Simulation summary

## Cu (space group Fm-3m), step edge parallel to [001] between (110) terraces, unreconstructed, one layer high
PBEsol results
remark: not checked against measurements; not resolved from the numerical error
step interaction parameter A (E_int/L = A/w² for step length L and terrace width w): 10 meV Å